crystal & symmetry & functional & remark & result \\
\hline
W$_3$V & P4/mmm, #123 & hybrid DFT (HSE06) & doubtful & density of states N(E) averaged over approximately E$_F$ ± 0.2 eV 0.298 states/eV per atom \\
Ir2CuAl & Fm-3m & DFT-PBEsol & - & density of states N(E) averaged over approximately E$_F$ ± 0.2 eV 0.954 states/eV per atom; mean magnitude of the group velocity on the Fermi surface 3.819 10⁵ m/s; polycrystalline shear modulus in the Voigt-Reuss-Hill approximation 109.5 GPa; Hill-averaged Young's modulus 287.2 GPa; polycrystalline Poisson's ratio ν (Hill average) 0.312; polycrystalline longitudinal sound velocity 5.153 km s⁻¹ \\